Crystal	Space group	Theory	Incompressibility [GPa]
Ni4ZnAl3	P4/mmm	r²SCAN	175
Al<sub>2</sub>SeS<sub>2</sub>	C2/m, monoclinic	r²SCAN+rVV10	34
YRhSi<sub>3</sub>	I4mm, tetragonal	r²SCAN	130
LiGdSe<sub>2</sub>	R-3m, rhombohedral	r²SCAN	43
Sr<sub>2</sub>Ir<sub>2</sub>In<sub>3</sub>Sn	Cm, monoclinic	r²SCAN	63
TaNbP2	Imm2	r²SCAN	205
AgSnTeSe	R-3m, rhombohedral	r²SCAN+rVV10	39
Al<sub>2</sub>CO	Pna2<sub>1</sub>, orthorhombic	r²SCAN	165